First-principles data

Formula, Space group, Case, Theory, Remark, Result
Rh3Sm7, P6_3mc, -, DFT-r2SCAN, -, product of resistivity and mean free path 50.2 ×10⁻¹⁶ Ω m²; minimum plasma frequency 1.16 eV; maximum plasma energy ħω_p 1.26 eV; figure of merit ρλ along the optimal transport axis 46.6 ×10⁻¹⁶ Ω m²; ρλ figure of merit along the worst transport axis 52.3 ×10⁻¹⁶ Ω m²; charge-current spin polarization P_j 0.0 %
Rb2GeBr4, I4/mmm, -, r2SCAN+rVV10, -, basal-plane hole effective mass 0.097 m₀
VAgBaS4, P2_1/m, -, r2SCAN+rVV10, -, m_e* along b 1.7 m₀; m_e* at 17° from a 1.8 m₀; electron effective mass at 17° from the normal to the ab plane 2.2 m₀
langasite-type ZrGa5La3O14, -, -, DFT-r2SCAN, -, electron effective mass 0.48 m₀
InRhNiLa, Pmma, -, DFT-r2SCAN, "metallic, and in good metals electrons carry most of the heat", bulk modulus divided by modulus of rigidity 3.24; longitudinal sound velocity 3.72 km/s; shear-wave speed c_s 1.74 km/s; average speed of sound 1.96 km/s; characteristic Debye temperature Θ 214 K; amorphous limit of the lattice thermal conductivity 0.54 W/m-K
Na6Zn(SO4)4·2H2O, P-1, -, DFT-r2SCAN, -, hydrostatic pressure coefficient of the energy gap 111 meV/GPa; computed derivative of the band gap with respect to ln V -4.72 eV; computed a_V (lowest direct gap) -4.69 eV; bulk modulus B 42.5 GPa
Zn2MgCa2, Cmmm, -, DFT-r2SCAN, -, ρλ figure of merit along the worst transport axis 23.4 ×10⁻¹⁶ Ω m²
AuSr2Sb2, C2/m, 121Sb Mössbauer resonance, r2SCAN+rVV10, -, average Mössbauer isomer shift (IS) referenced to InSb 0.87 mm/s